DFT results

Within HSEsol, the point defect Pt_Sn in hexagonal SnTi3 (with 5.56% platinum) (remark: doubtful: the average over energy may be far from the value at the Fermi level itself, and can even change the other way) is found to have a density of states within about 0.4 eV of the Fermi level of 0.696 states/eV per atom.
The point defect Si_P (site 2 of 2) in Al6P2As3Sb (Pm) (1 of 8 replaced) was studied in r2SCAN, where its lattice constant a equals 5.735 Å, its lattice constant b equals 4.007 Å, its lattice constant c equals 12.09 Å, its mean distance from the doped site to its 4 nearest neighbours equals 2.419 Å and its change in volume per atom equals 0.497 %.
intermetallic CoPd3 (P4/mmm) was studied in SevenNet-l3i5 (machine-learned potential), where its volume equals 14.3 Å³ per atom.
A (100)-oriented surface of lead telluride PbTe3 (P4/nmm) (11.2-Å-thick slab) was studied in PET-OMAD-S (machine-learned potential), where its surface energy equals 0.37 J/m².